Calculated properties

Task: estimate the r²SCAN+D3(BJ) result for Zr2HfS2Se2Te2 [Cm].
Answer: minimum first-shell coordination distance d_min of S 2.497 angstrom and d_max from S to its first coordination shell 2.586 angstrom